| formula | space group | system | functional | remark | result | lab value |
|---|---|---|---|---|---|---|
| Rb2KTeH | P4/mmm | +2% uniaxial strain along [100] | HSE06 | - | theoretical Eg^dir 3.374 eV | - |
| Ag2CoSn | P63/mmc, hexagonal | - | GGA-PBEsol | - | B0 121 GPa | - |
| chalcopyrite ZnGeSb2 | I-42d | -3% biaxial strain in the (001) plane | LDA | without LO-TO splitting | highest-frequency Γ mode without LO–TO splitting 236 cm^-1 | - |
| A15 Mo3Al | Pm-3n, cubic | - | GGA-PBEsol | - | unit cell dimension a 4.923 Å; density ρ 8.766 g/cm³; avg. NN distance rNN 2.534 Å | a = 4.95 Å (A15), density = 8.2 g/cm³ |